Simulation summary

At the r2SCAN meta-GGA level, interstitial S diffusion in BN [F-43m] (path: the lowest for long-range travel, charge 0) (remark: not checked against measurements) shows a lowest eigenvalue of the saddle-point elastic dipole tensor relative to the orientation-averaged ground state (positive for lattice expansion) of -24.6 eV, a middle principal value of the elastic dipole difference between the transition state and the orientational average of the ground state, positive for expansion of 5.1 eV and a ΔP_max, largest principal elastic dipole of the transition state after subtracting the orientation-averaged ground-state dipole (positive for dilatation of the crystal) of 16.9 eV.

According to r2SCAN meta-GGA, interstitial Sb diffusion in theta-Al2O3 [C2/m] (path: the lowest for long-range travel along one line, charge -1) (remark: not checked against measurements) has a lowest eigenvalue of the saddle-point elastic dipole tensor relative to the orientation-averaged ground state (positive for lattice expansion) of -4.1 eV, a middle principal value of the elastic dipole difference between the transition state and the orientational average of the ground state, positive for expansion of 4.1 eV and a ΔP_max, largest principal elastic dipole of the transition state after subtracting the orientation-averaged ground-state dipole (positive for dilatation of the crystal) of 13.7 eV.

According to HSE06 hybrid DFT, diffusion of the W_Ge-V_Ge complex in rutile GeO2 [P4_2/mnm] (path: the lowest for long-range travel along one line, charge -2) (remark: not checked against measurements) has a lowest eigenvalue of the saddle-point elastic dipole tensor relative to the orientation-averaged ground state (positive for lattice expansion) of 0.6 eV, a middle principal value of the elastic dipole difference between the transition state and the orientational average of the ground state, positive for expansion of 7.5 eV and a ΔP_max, largest principal elastic dipole of the transition state after subtracting the orientation-averaged ground-state dipole (positive for dilatation of the crystal) of 28.7 eV.